DFT results

DFT (r2SCAN) predicts that PrPmO2S (space group #156) has a hole mass (in the ab plane) of 1.0 m_e and a hole mass (along c) of 3.4 m_e. DFT (r2SCAN) predicts that AgAu2Zn (space group #44) has a mean Bader charge (Ag) of 0.14 e, a mean Bader charge (Au) of -0.37 e and a mean Bader charge (Zn) of 0.61 e.